First-principles data

Task: estimate the r2SCAN result for CoNiPtSi6 [Imm2] (remark: doubtful: it includes the strain energy of another functional's geometry).
Answer: ΔE_mix vs. Immm CoNi2Si6 and Immm CoPt2Si6 13.55 meV/atom